First-principles data

YCoIrGe2 (I-4m2); GGA-PBEsol; lowest zone-center optical phonon frequency (negative if imaginary): 116.9 1/cm
LiNbPtHg (F-43m); PET-OMat-S (machine-learned potential); lowest zone-center optical phonon frequency (negative if imaginary): 132.3 1/cm
chalcopyrite ZnSnP2 (I-42d); CAM-B3LYP+SOC; lowest zone-center optical phonon frequency (negative if imaginary): 96.71 1/cm
Mo3Ir (Pm-3n), at 5 GPa; BEEF-vdW; lowest zone-center optical phonon frequency (negative if imaginary): 87.05 1/cm